Simulation summary

DFT-r2SCAN gives BAs (F-43m) (under a constant hydrostatic pressure of 4 GPa, in tension along [111], other stresses relaxed, stress and strain counted from the hydrostatic state) (remark: on a k-mesh that may miss the band edges) a calculated E_g at 0% strain in tension of 1.34 eV, a calculated E_g at 1% strain in tension of 1.31 eV, a calculated E_g at 2.5% strain in tension of 1.25 eV, a calculated E_g at 5% strain in tension of 1.15 eV, a calculated E_g at 7.5% strain in tension of 1.02 eV and a calculated E_g at 10% strain in tension of 0.93 eV. DFT-r2SCAN predicts that cleavage through a sheet of interstitial H in the (111) plane of C (Fd-3m) (9.12 H per nm² or 1 per 2 primitive cells of the plane, neutral cell, cut between atomic planes 1.54 Å apart) (remark: the guests' form in the crystal is probably only metastable; on a k-mesh that may miss the band edges) has a calculated bandgap at a rigid opening displacement of 2.2 Å of 0.96 eV.